VFe2Ir (P4/mmm, #123) by DFT-r2SCAN => Fermi-level DOS projected onto V 3d orbitals (per eV per V atom) 0.66, Fermi-level DOS projected onto Fe 3d orbitals (per eV per Fe atom) 0.70, Fermi-level DOS projected onto Ir 5d orbitals (per eV per Ir atom) 0.40
C4H8N2O3 (P2_1/c, #14) by DFT-r2SCAN => band gap E_g neglecting spin-orbit coupling (r2SCAN) 4.84 eV
NbRhP (Pnma) by DFT-r2SCAN => 4d orbital population per Nb atom (occupied states) 4.3, occupied Nb 4d band center relative to the Fermi level -3.20 eV, 4d orbital population per Rh atom (occupied states) 8.2, occupied Rh 4d band center relative to the Fermi level -3.81 eV, 3p orbital population per P atom (occupied states) 3.5, occupied P 3p band center relative to the Fermi level -5.76 eV
ScTi5Co6 (Immm, #71) by DFT-r2SCAN => electronic density of states at the Fermi level N(E_F) 0.50 per eV per atom
Sc2PtSi (P2_1/m, #11) by DFT-r2SCAN => second-order elastic constant C11 208 GPa, second-order elastic constant C12 89.4 GPa, second-order elastic constant C13 67.7 GPa, second-order elastic constant C22 193 GPa, second-order elastic constant C23 102 GPa, second-order elastic constant C33 133 GPa
Sc4RhPd2 (R-3m, #166) by DFT-r2SCAN => ⟨q_Bader⟩(Sc) 1.53 e, ⟨q_Bader⟩(Rh) -1.75 e, ⟨q_Bader⟩(Pd) -2.18 e
BaLa5In4 (P4/mmm) by DFT-r2SCAN => heat of formation -0.47 eV atom⁻¹
Ti5Os2 (R-3m, #166) by DFT-r2SCAN => average atomic basin volume of titanium from Bader analysis 11.5 Å3, average atomic basin volume of osmium from Bader analysis 25.4 Å3
La3CoZn (C2/m, #12) by DFT-r2SCAN => modulus of elasticity in shear 15.0 GPa, E-modulus 40.0 GPa, Poisson's ratio 0.33, crystallographic density D_x 6.73 g/cm³, bulk modulus (K) 39.2 GPa, Ranganathan–Ostoja-Starzewski anisotropy index 1.2
Mg3Pd3In (R-3m, #166) by DFT-r2SCAN => compression modulus 93 GPa
AlWO4 (P2_1/c, #14) by r2SCAN+U => second-order elastic constant C44 168 GPa, second-order elastic constant C55 124 GPa, second-order elastic constant C66 185 GPa, second-order elastic constant C15 61.2 GPa, second-order elastic constant C25 -21.6 GPa, second-order elastic constant C35 21.8 GPa
Na2Ni(CO3)(PO4) (P1, #1) by r2SCAN+U => average atomic basin volume of sodium from Bader analysis 8.4 Å3, average atomic basin volume of nickel from Bader analysis 8.3 Å3, average atomic basin volume of carbon from Bader analysis 3.3 Å3, average atomic basin volume of phosphorus from Bader analysis 2.8 Å3, average atomic basin volume of oxygen from Bader analysis 15.6 Å3
Tl2CdBr4 (Pbam, #55) by r2SCAN+rVV10 => average electron effective mass 0.73 m₀
Ti2Te3 (P-31c, #163) by r2SCAN+rVV10 => net spin moment μ_S from a spin-orbit calculation 0.87 μB per formula unit
C13H10O4 (P-1, #2) by r2SCAN+SOC => r2SCAN band gap with spin-orbit coupling 2.22 eV
Sc2CoSb (P2_1/m, #11) by DFT-r2SCAN => ⟨q_Bader⟩(Sc) 1.45 e, ⟨q_Bader⟩(Co) -1.42 e, ⟨q_Bader⟩(Sb) -1.49 e
YCu2 (P6/mmm, #191) by DFT-r2SCAN => real part ε_1 of the complex permittivity for 633 nm light -14, imaginary dielectric function ε_2(633 nm) 8.1
MgRh2B (Pmma) by DFT-r2SCAN => CIE 1976 lightness 76, colour parameter a* 1, CIE b* 7, C* value in CIELAB color space 7
NaEuCoH6 (F-43m, #216) by DFT-r2SCAN => 1s orbital population per H atom (occupied states) 1.2, occupied H 1s band center relative to the Fermi level -4.91 eV
Cu2CdSn3S8 (R-3m, #166) by DFT-HSE06 => computed electronic band gap 1.53 eV
C5H5BBrF4N (C2/c, #15) by r2SCAN+rVV10 => electron DOS effective mass 5.6 m₀, effective DOS N_c (T = 300 K) 3.3e+20 cm^-3, energy separation to the next conduction band 0.00 eV, hole effective mass m_h* 3.8 m₀, hole density-of-states effective mass 6.1 m₀, N_v at 300 K 3.8e+20 cm^-3
NiV2S5 (Cmcm, #63) by r2SCAN+rVV10 => absolute value of eQV_zz/h at the vanadium nucleus 3.38 MHz, position of the highest-frequency peak in the vanadium NQR spectrum 0.722 MHz
C10H10N2O4 (P21/c) by r2SCAN+rVV10 => m_e* along b 1.2 m₀, electron m* (∥ c) 4.8 m₀
FeSi-type rhenium monosilicide by DFT-r2SCAN => λ at the reflectance dip 720 nm, R at the reflectance dip 32 %
ZrTi2Ni4P4 (Pm, #6) by DFT-r2SCAN => electronic density of states at the Fermi level N(E_F) 0.21 per eV per atom
Ca3Cr2Si4O14 (C2/c, #15) by r2SCAN+U => ⟨q_Bader⟩(Ca) 1.65 e, ⟨q_Bader⟩(Cr) 1.89 e, ⟨q_Bader⟩(Si) 3.31 e, ⟨q_Bader⟩(O) -1.57 e
Ba4In2P (I4/mmm, #139) by DFT-r2SCAN => ρλ figure of merit along the worst transport axis 90.1 ×10⁻¹⁶ Ω m², spin polarization of the current 5 %
C2H3MnN9O (P2_1/c, #14) by r2SCAN+rVV10 => heat of formation -0.15 eV atom⁻¹
Rb2U3WO12 (C2/m, #12) by r2SCAN+U => energy above hull (E_hull) 47 meV per atom, crystallographic density D_x 6.32 g/cm³
SrMgCu10 (Pmmm) by DFT-r2SCAN => optical reflectivity R at 450 nm 58 %, optical reflectivity R at 550 nm 64 %, optical reflectivity R at 633 nm 72 %, optical reflectivity R at 650 nm 73 %
Cu8ZnGe2 (Immm) by DFT-r2SCAN => ⟨q_Bader⟩(Cu) 0.01 e, ⟨q_Bader⟩(Zn) 0.21 e, ⟨q_Bader⟩(Ge) -0.13 e
V3(PO4)2 (P21/c) by DFT-HSE06 => computed electronic band gap 3.85 eV